Calculated properties

Valence-band holes in monoclinic thulium niobate was studied in r2SCAN+SOC, where its absolute Seebeck coefficient S(T = 900 K) at doping level N = 1e+18 cm⁻³ equals 812 uV/K, its absolute Seebeck coefficient S(T = 900 K) at doping level N = 1e+19 cm⁻³ equals 614 uV/K, its absolute Seebeck coefficient S(T = 900 K) at doping level N = 1e+20 cm⁻³ equals 417 uV/K and its absolute Seebeck coefficient S(T = 900 K) at doping level N = 1e+21 cm⁻³ equals 228 uV/K. Within HSE06+SOC, valence-band holes in triclinic Ag₂CuPO₄ [P1] is found to have an absolute Seebeck coefficient S(T = 900 K) at doping level N = 1e+18 cm⁻³ of 792 uV/K, an absolute Seebeck coefficient S(T = 900 K) at doping level N = 1e+19 cm⁻³ of 595 uV/K, an absolute Seebeck coefficient S(T = 900 K) at doping level N = 1e+20 cm⁻³ of 397 uV/K and an absolute Seebeck coefficient S(T = 900 K) at doping level N = 1e+21 cm⁻³ of 202 uV/K. Free carriers (electrons) in monoclinic Ba₄Sn₂O [P2₁/m] was studied in r2SCAN+SOC (remark: The undoped crystal's own electrons and holes change the coefficient by 10 μV/K or more up to 10²⁰ per cm³ at 300 K, up to 10²⁰ at 600 K and up to 10²¹ at 900 K, and the second set's often at heavier doping and lower temperature too. Those values hang on the overlap, and on giving electrons and holes the same relaxation time. r2SCAN can close a real gap. HSE06 gives these bands no gap), where its absolute Seebeck coefficient S(T = 900 K) at doping level N = 1e+18 cm⁻³ equals -22 uV/K, its absolute Seebeck coefficient S(T = 900 K) at doping level N = 1e+19 cm⁻³ equals -24 uV/K, its absolute Seebeck coefficient S(T = 900 K) at doping level N = 1e+20 cm⁻³ equals -41 uV/K and its absolute Seebeck coefficient S(T = 900 K) at doping level N = 1e+21 cm⁻³ equals -81 uV/K. Within r2SCAN+SOC, free carriers (electrons) in monoclinic PdSe₂O₅ [C2/c] (remark: The undoped crystal's own electrons and holes change the coefficient by 10 μV/K or more up to 10¹⁸ per cm³ at 900 K, and the second set's often at heavier doping and lower temperature too. Those values hang on the gap, and on giving electrons and holes the same relaxation time. r2SCAN usually makes a gap too narrow. HSE06 gives these bands a gap of 2.84 eV) is found to have an absolute Seebeck coefficient S(T = 900 K) at doping level N = 1e+18 cm⁻³ of -561 uV/K, an absolute Seebeck coefficient S(T = 900 K) at doping level N = 1e+19 cm⁻³ of -546 uV/K, an absolute Seebeck coefficient S(T = 900 K) at doping level N = 1e+20 cm⁻³ of -350 uV/K and an absolute Seebeck coefficient S(T = 900 K) at doping level N = 1e+21 cm⁻³ of -150 uV/K. Free carriers (electrons) in orthorhombic BaVO₃Cl [Pnma] was studied in r2SCAN+SOC, where its absolute Seebeck coefficient S(T = 900 K) at doping level N = 1e+18 cm⁻³ equals -760 uV/K, its absolute Seebeck coefficient S(T = 900 K) at doping level N = 1e+19 cm⁻³ equals -562 uV/K, its absolute Seebeck coefficient S(T = 900 K) at doping level N = 1e+20 cm⁻³ equals -363 uV/K and its absolute Seebeck coefficient S(T = 900 K) at doping level N = 1e+21 cm⁻³ equals -164 uV/K. Within HSE06+SOC, free carriers (electrons) in olivine-type Ca₂GeS₄ is found to have an absolute Seebeck coefficient S(T = 900 K) at doping level N = 1e+18 cm⁻³ of -695 uV/K, an absolute Seebeck coefficient S(T = 900 K) at doping level N = 1e+19 cm⁻³ of -497 uV/K, an absolute Seebeck coefficient S(T = 900 K) at doping level N = 1e+20 cm⁻³ of -300 uV/K and an absolute Seebeck coefficient S(T = 900 K) at doping level N = 1e+21 cm⁻³ of -114 uV/K. Within r2SCAN+SOC, holes in La3PtGa5O14 [P321] (remark: The holes are so heavy that they may hop rather than move in bands, which the calculation assumes) is found to have an absolute Seebeck coefficient S(T = 900 K) at doping level N = 1e+18 cm⁻³ of 765 uV/K, an absolute Seebeck coefficient S(T = 900 K) at doping level N = 1e+19 cm⁻³ of 567 uV/K, an absolute Seebeck coefficient S(T = 900 K) at doping level N = 1e+20 cm⁻³ of 367 uV/K and an absolute Seebeck coefficient S(T = 900 K) at doping level N = 1e+21 cm⁻³ of 160 uV/K. Free carriers (electrons) in monoclinic Sb₂S₃ (antimony sulfide) [C2/m] was studied in r2SCAN+SOC, where its absolute Seebeck coefficient S(T = 900 K) at doping level N = 1e+18 cm⁻³ equals -629 uV/K, its absolute Seebeck coefficient S(T = 900 K) at doping level N = 1e+19 cm⁻³ equals -434 uV/K, its absolute Seebeck coefficient S(T = 900 K) at doping level N = 1e+20 cm⁻³ equals -240 uV/K and its absolute Seebeck coefficient S(T = 900 K) at doping level N = 1e+21 cm⁻³ equals -73 uV/K. Valence-band holes in monoclinic SnGe₂F₆ [C2/c] was studied in HSE06+SOC, where its absolute Seebeck coefficient S(T = 900 K) at doping level N = 1e+18 cm⁻³ equals 756 uV/K, its absolute Seebeck coefficient S(T = 900 K) at doping level N = 1e+19 cm⁻³ equals 558 uV/K, its absolute Seebeck coefficient S(T = 900 K) at doping level N = 1e+20 cm⁻³ equals 359 uV/K and its absolute Seebeck coefficient S(T = 900 K) at doping level N = 1e+21 cm⁻³ equals 160 uV/K. Free carriers (electrons) in monoclinic In₂AlAsSe₃ [Cm] was studied in r2SCAN+SOC, where its absolute Seebeck coefficient S(T = 900 K) at doping level N = 1e+18 cm⁻³ equals -404 uV/K, its absolute Seebeck coefficient S(T = 900 K) at doping level N = 1e+19 cm⁻³ equals -225 uV/K and its absolute Seebeck coefficient S(T = 900 K) at doping level N = 1e+20 cm⁻³ equals -104 uV/K. Within HSE06+SOC, free carriers (electrons) in triclinic BaH₂SiP₄O₁₄ [P1̄] is found to have an absolute Seebeck coefficient S(T = 900 K) at doping level N = 1e+18 cm⁻³ of -557 uV/K, an absolute Seebeck coefficient S(T = 900 K) at doping level N = 1e+19 cm⁻³ of -360 uV/K and an absolute Seebeck coefficient S(T = 900 K) at doping level N = 1e+20 cm⁻³ of -174 uV/K. Within HSE06+SOC, free carriers (electrons) in rhombohedral Ag₆MgF₈ [R3̄] is found to have an absolute Seebeck coefficient S(T = 900 K) at doping level N = 1e+18 cm⁻³ of -549 uV/K, an absolute Seebeck coefficient S(T = 900 K) at doping level N = 1e+19 cm⁻³ of -352 uV/K and an absolute Seebeck coefficient S(T = 900 K) at doping level N = 1e+20 cm⁻³ of -167 uV/K.